Simulation summary

TaMnGe (Pnma) | DFT (r2SCAN) | μ0H_a (r2SCAN, self-consistent) 6.5 T | magnetic hardness parameter κ (self-consistent r2SCAN) 2.38 | theoretical maximum BH product from self-consistent r2SCAN calculations 64 kJ/m³ | magnetisation μ_0M computed with the r²SCAN functional 0.57 T
Cr3 I4 Li3 Te4 (No. 160) | DFT (r2SCAN) | μ0H_a (r2SCAN, self-consistent) -22.4 T | magnetic hardness parameter κ (self-consistent r2SCAN) 0.00 | theoretical maximum BH product from self-consistent r2SCAN calculations 0 kJ/m³ | magnetisation μ_0M computed with the r²SCAN functional 0.26 T
Ir2FeAl (P4/mmm) | DFT (r2SCAN) | μ0H_a (r2SCAN, self-consistent) 20.6 T | magnetic hardness parameter κ (self-consistent r2SCAN) 3.28 | theoretical maximum BH product from self-consistent r2SCAN calculations 183 kJ/m³ | magnetisation μ_0M computed with the r²SCAN functional 0.96 T